Calculated properties

Calculations on B_C (site 2 of 6) in C6 Hf1 Si5 [Pm, monoclinic] (1-in-12 replacement) with GGA-PBE yield a substitution energy of 1.73 eV.
Calculations on BaCeO2F2 [R3m] with GGA-PBE yield an elastic constant C33 of 142.7 GPa, an elastic constant C44 of 47.13 GPa, a Poisson's ratio (Hill average) of 0.349, a longitudinal speed of sound in a polycrystal of 4.806 km/s, a transverse speed of sound in a polycrystal of 2.313 km/s and an elastic Debye temperature of 302.3 K.
With PET-MAD-S 1.6+D3(BJ) (machine-learned potential), we obtain for 3R-MoSeS a shear modulus (Hill average) of 37.16 GPa, a Young's modulus (Hill average) of 87.68 GPa, an elastic constant C11 of 189.6 GPa, an elastic constant C12 of 40.31 GPa, an elastic constant C13 of 8.04 GPa and an elastic constant C33 of 39.26 GPa.
With MACE-MPA-0 (machine-learned potential), we obtain for the (110) Fe1 Ni2 Zn1 surface [Pmmm, orthorhombic] (film thickness 6.1 Å) a surface energy of 1.58 J/m2.